DFT results

According to DFT (r2SCAN), Lu₂CrFeSi₄ (space group Amm2) has a magnetic moment per atom of 0.5 μ_B/atom.
According to DFT (r2SCAN), κ-Co₃AlC (no spin) has an E_f of -0.1 eV/atom.